{"compound": "C12H14O16Zn3", "space_group": "P-1", "method": "r²SCAN+rVV10", "effective mass of holes in the [110] direction [m_0]": 4.5}
{"compound": "Mg2ZnP2", "space_group": "P3m1", "method": "r2SCAN", "mh* (ab plane) [m_0]": 1.5, "c-axis hole effective mass [m_0]": 0.23}
{"compound": "CsNaNbF6", "space_group": "P-31c", "method": "r2SCAN", "mh* (ab plane) [m_0]": 46}
{"compound": "SrGeS2", "space_group": "C2/m", "method": "r²SCAN+rVV10", "hole effective mass along b [m_0]": 0.081, "hole eff. mass (21° from [101]) [m_0]": 0.86, "hole eff. mass (12° from [10−1]) [m_0]": 2.9}